{"formula": "Al3Hf", "sg": "I4/mmm", "case": "free-standing 1.88 nm thick (101) film, D022 structure, 21 atomic layers, both faces Al-terminated and cut 0.90 Å above the next Al layer", "xc": "r2SCAN", "remark": "not checked against measurements; partly reconstructed from the ideal cut", "excess energy over the bulk crystal (0 K, surplus atoms referred to Al metal) [eV/atom]": 0.171, "excess energy per nominal surface area (0 K, surplus atoms referred to Al metal) [J/m²]": 1.51}
{"formula": "tetragonal SrTiO3", "sg": "I4/mcm", "case": "Cu on Ti's site, net spin 1 μB at charge +2 and 0 μB at charge +1", "xc": "HISS + one-dimensional multiphonon theory with HSE06 coupling", "remark": "a lower electronic state was found; the carrier changes its orbital on the way; depends on the cell's size; may include a distortion of the host itself; other routes probably dominate; such values missed their lab check badly, and real capture can be far faster", "direct multiphonon capture cross-section at 300 K (electron capture at charge +2) [cm²]": 2.6e-20}
{"formula": "hydroxylated α-cristobalite SiO2(101) (single silanols, 4.9 OH/nm²)", "case": "C atom (in a molecule with no bond to the surface; bonded to 3 H and C; one of 3 alike) of intact adsorbed dicobalt hexacarbonyl tert-butylacetylene, adsorbate coverage of 0.61 per nm²", "xc": "HSE06 ΔSCF on r²SCAN+rVV10 geometries", "remark": "its lab check passed, but had no case like this", "core-level C 1s binding energy (from the vacuum level of the adsorbate-free surface, calibrated to one measured line) [eV]": 289.81}
{"formula": "theta-Al2O3", "sg": "C2/m", "case": "Ga on Al's site next to Si on Al's site, charge -1, C1 symmetry, local vibrational mode: the only one, mainly a stretch of O-Si", "xc": "RPBE at r²SCAN's lattice", "remark": "its lab check passed, but had no case like this", "harmonic wavenumber [cm-1]": 1028}
{"formula": "hexagonal BN", "case": "Si_{B}–Vac_{N} complex, at the measured lattice, charge -1, spin 1/2, about C2 symmetry, nucleus: B with 3 N at 1.42 to 1.44 Å, 2.68 Å from the atom with the most spin, mean of 2 alike", "xc": "r²SCAN on HSE06 geometries", "quadrupole coupling eQVzz/h of ¹¹B [MHz]": 3.78, "net spin on the atom (in its Voronoi cell) [electrons]": 0.014}
{"formula": "NH2/NH-terminated β-Si3N4(0001) (6.0 and 6.0 nm⁻², respectively)", "case": "etch step (*N)2(*NH)Si(NH2) + HF(g) + H2O(g) → (*N)(*NH)SiF(NH2) + *NH + H2O(g) (HF breaking the Si-N back bond (to *N), with H2O as the proton's relay), simulation cell with a 1.50 nm² cross-section parallel to the surface", "xc": "r²SCAN+rVV10", "remark": "not checked against measurements; a better way to the gas may need less", "desorption energy of the gaseous product [eV]": 0.57}
{"formula": "the reaction AlH(CH3)2* → AlH(CH3)* + CH3* on Al/Ni-terminated NiAl(110) precovered with 2.4 (Cp) per nm²", "case": "1.64 nm² cell", "xc": "harmonic transition-state theory on rev-vdW-DF2", "remark": "this method missed its lab check on clean surfaces' barriers; the layer rearranges into a higher form than its reference, and a lower one may exist; the search may have missed a lower arrangement of the layer", "log10 of the forward rate constant in s⁻¹ (200 °C)": 6.2, "log10 of the forward rate constant in s⁻¹ (300 °C)": 7.3, "log10 of the forward rate constant in s⁻¹ (400 °C)": 8.2}
{"formula": "amorphous InGaZnO_x (In/Ga/Zn molar ratio 5/1/6)", "case": "Zn atom (bonded to 4 O; 3.97 Å from the defect) at interstitial H (charge -1; as a hydroxyl; nearest metals Zn at 2.3 Å, Zn at 2.4 Å, Zn at 2.5 Å, In at 2.9 Å and Zn at 2.9 Å)", "xc": "r2SCAN", "remark": "not checked against measurements; a learned potential made the glass; it may ionize in a larger cell; metals trap two of the electrons, and in HSE06 such forms are almost never as stable as charge +1; includes a lasting rearrangement of the glass; without the cell's charged background, about 0.2 eV higher per unit of positive charge; with the core hole its sign may differ", "initial-state Zn 1s binding-energy shift (relative to its element's mean in the defect-free film) [eV]": 0.01, "initial-state Zn 1s binding-energy shift (relative to the same atom without the defect) [eV]": -0.19}
{"formula": "yttrium at the coincidence-lattice interface of copper (111) with the aluminum-terminated (0001) face of α-phase Al2O3", "case": "substituting for Cu on the interface plane, one solute atom per 0.72 nm², matched at 13:4 surface cells, rotated by 13.9°, Al2O3 strained by -4.2% and -4.2%", "xc": "r2SCAN", "remark": "not checked against measurements; an idealized interface, with no sites tried inside the Al2O3; the cell's two interfaces act on each other across the thin layer; an atom of the other material was displaced; the solute relaxes over 1 Å off that site", "segregation energy from a substitutional site in bulk Cu (negative if bound) [eV]": -3.76}
{"formula": "m-ZrO2", "case": "Ca_{Zr}–Si_{Zr} complex, charge -2, C1 symmetry, local vibrational mode: the highest of 3, mainly a stretch of O-Si", "xc": "HSE06 at r²SCAN's lattice", "remark": "its lab check passed, but had no case like this", "harmonic wavenumber [cm-1]": 978}
{"formula": "AlH3(N(CH3)3) adsorbed on Al-terminated Al3Ta(110) precovered with 17.9 Ta per nm²", "case": "1.4 nm² cell", "xc": "RPBE//rev-vdW-DF2", "remark": "the same calculation in rev-vdW-DF2 missed its lab check on clean surfaces; a bond is so stretched that an adsorbate may be little more than its pieces; an adsorbed state may be short-lived; it may split as it lands", "adsorption energy (negative if bound) [eV]": -3.17, "change in adsorption energy from the clean surface (positive if weaker) [eV]": -2.42}
{"formula": "OH-terminated 4H-SiC(0001), one OH per outermost Si atom", "case": "ordered monolayer of the silanetriol C11H26O3Si (O-H* + R-Si(OH)3 → O-Si(OH)2R* + H2O, R = undecyl), areal density 3.49 nm⁻², 2-molecule supercell", "xc": "optB88-vdW on rev-vdW-DF2 geometries", "remark": "this kind of calculation missed its lab check; on the hexagonally stacked one of this polytype's two terraces; such changes were mostly too negative; the silanes aren't cross-linked; the uncoated slab has two close forms, which differ in work function", "change in work function on coating (the step in the vacuum level, with no band bending) [eV]": 0.52}
{"formula": "clean m-HfO2(-111)", "case": "reaction AlMe2(OiPr) → AlMe(OiPr)* + Me* (dissociative adsorption), calculated in a cell of 1.31 square nanometers", "xc": "HSE06-D3(BJ)//r²SCAN+rVV10", "computed gap of the thin slab with its surface states (before the step) [eV]": 5.62, "highest occupied level of the slab (before the step, relative to vacuum) [eV]": -7.55, "lowest unoccupied level of the slab (before the step, relative to vacuum) [eV]": -1.94, "computed gap of the thin slab with its surface states (at the transition state) [eV]": 5.00, "computed gap of the thin slab with its surface states (with the products adsorbed) [eV]": 4.38}
{"formula": "amorphous InGaZnO_x (In/Ga/Zn molar ratio 1/3/6)", "case": "O atom (bonded to 1 Ga and 2 Zn; 3.70 Å from the defect) at interstitial H (charge +1; as a hydroxyl; nearest metals Zn at 2.2 Å, Zn at 2.4 Å, Ga at 2.4 Å, In at 2.7 Å and Zn at 2.8 Å)", "xc": "LAK on r²SCAN geometries", "remark": "such values missed their lab check; a learned potential made the glass", "quadrupole coupling C_Q of ¹⁷O [MHz]": 3.67}
{"formula": "Si atom inserted into amorphous Ir45Ta55", "case": "relaxed from the largest voids, site-averaged", "xc": "PBEsol on r²SCAN geometries", "remark": "not checked against measurements; a learned potential made the glass", "solution energy (against bulk Si) [eV]": -1.17, "solution energy at the easiest hop's saddle (against bulk Si) [eV]": 0.10}
{"formula": "amorphous ternary oxide containing gallium and zinc in a mole ratio of 1 to 5", "case": "Zn atom (bonded to 4 O; 3.79 Å from the defect) at an O vacancy (charge 0; the missing O was bonded to 1 Ga and 2 Zn; nearest metals Zn at 1.6 Å, Zn at 1.6 Å, Ga at 1.6 Å, Zn at 3.2 Å and Zn at 3.4 Å)", "xc": "r2SCAN", "remark": "such values missed their lab check; a learned potential made the glass", "quadrupole coupling C_Q of ⁶⁷Zn [MHz]": -15.7, "field-gradient asymmetry η": 0.17}
{"formula": "M-phase (P21/c) Hf0.5Zr0.5O2 (101) film with 8 layers of metal ions and vacuum on both sides", "case": "interleaved Hf and Zr planes, top and bottom surfaces each with 2 H2O adsorbed per 41 Å² cell", "xc": "one-shot HSE06 on r²SCAN+rVV10 orbitals and geometries", "remark": "not checked against measurements; sensitive to the arrangement of H; the k-mesh can miss a band edge", "electron affinity (from the bulk band edge, mean of both faces) [eV]": 2.40}
{"formula": "clean InN(000-1)-2×2 with In adatoms", "case": "reaction N2H4(g) → N2H3* + H* (dissociative adsorption; N2H3 goes to the In adatom and H to the N rest atom) at an adatom and the nearest rest atom (bare In and bare N), 1.30 nm² cell", "xc": "RPBE//r²SCAN+rVV10", "remark": "not checked against measurements", "adsorption energy before reaction (negative if bound) [eV]": -0.74, "reaction energy (from the separated reactants to the product) [eV]": -1.87}
{"formula": "NbAl3", "sg": "I4/mmm, #139", "case": "Ru_{Al} center, most favorable crystallographically distinct site", "xc": "PBEsol on r²SCAN geometries", "remark": "not checked against measurements", "solution energy (against bulk Ru and bulk Al) [eV]": 1.22}
{"formula": "Si3N4 on the polar faces of Al0.25Ga0.75N", "case": "N atom (bonded to 2 Al at 1.90 to 1.96 Å and 2 Ga at 1.92 to 1.95 Å; 2.3 Å from the defect's centre; 5.9 Å into the Al0.25Ga0.75N from the interface at the N face (000-1) of Al0.25Ga0.75N) at interstitial H (charge -1; 4.6 Å into the Al0.25Ga0.75N from the interface at the N face (000-1) of Al0.25Ga0.75N) in a stack", "xc": "PBEsol ΔSCF on HSE06 geometries", "remark": "atoms' shifts narrowly missed their lab check; one small model of the interface", "core-level N 1s binding-energy shift (relative to the same atom without the defect) [eV]": -0.51, "initial-state part of the N 1s shift (relative to the same atom without the defect) [eV]": -0.49, "final-state (screening) part of the N 1s shift (relative to the same atom without the defect) [eV]": -0.02}
{"formula": "gas-phase ligand exchange Ti(CH3)2Cp2 + BH3 → TiH(CH3)Cp2 + BH2CH3", "xc": "ωB97X-D3(BJ)", "Ti-C distance (reacting bond in the first reactant) [Å]": 2.14, "Ti-C Mayer bond order (reacting bond in the first reactant)": 1.11, "Hirshfeld charge on the Ti in the first reactant [e]": 0.34, "B-H distance (reacting bond in the second reactant) [Å]": 1.20, "B-H Mayer bond order (reacting bond in the second reactant)": 0.98, "Hirshfeld charge on the B in the second reactant [e]": 0.18}
{"formula": "gas-phase dissociative ionization e⁻ + TeH(NHtBu) → TeH⁺ + NHtBu + 2 e⁻", "xc": "B2GP-PLYP-D3(BJ)//ωB97X-D3(BJ)", "remark": "not checked against measurements", "thermochemical threshold energy at 0 K [eV]": 10.93}
{"formula": "amorphous ternary oxide containing indium and zinc in a mole ratio of 1 to 3", "case": "hydroxyl's O at interstitial H (charge -1; with two electrons trapped on metals)", "xc": "HSE06 ΔSCF on r²SCAN geometries", "remark": "a learned potential made the glass; most sites may ionize in a larger cell; most sites include a lasting rearrangement of the glass; most sites are probably less stable than at charge +1", "scatter (1σ) of the core-level O 1s binding-energy shift (over 29 sites) [eV]": 0.45}
{"formula": "Ge (Fd-3m) doped with 1.56 at.% substitutional Zn (6.8×10²⁰ cm⁻³)", "case": "periodic arrangement of neutral dopant atoms, undoped bulk r2SCAN cell dimensions, without spin-orbit coupling, E_CBM evaluated at L", "xc": "LAK on r²SCAN geometries", "remark": "the same calculation in HSE06 missed its lab check", "rise of the absorption edge (undoped host with as many holes in rigid bands) [eV]": 0.877, "optical effective mass (undoped host with as many holes in rigid bands) [m_e]": 0.327, "unscreened plasma energy (undoped host with as many holes in rigid bands) [eV]": 2.40}